According to PBEsol ΔSCF on r2SCAN+rVV10 geometries, an F atom (bonded to Hf of the surface) of intact adsorbed ClF3 on amorphous HfO2 with 6.7 F per nm² (coverage 0.84 per nm²) (remark: not checked against measurements; one small patch, and a learned potential made the glass; the surface is metastable, as it has a lower form; partly dissociated, with a bond stretched by over 18%; at best metastable, as a reacted form is lower) has a F 1s XPS chemical shift with respect to the F atom of gas-phase ClF3 that is bound to Cl and lies 1.71 Å from its non-hydrogen neighbour of -2.74 eV.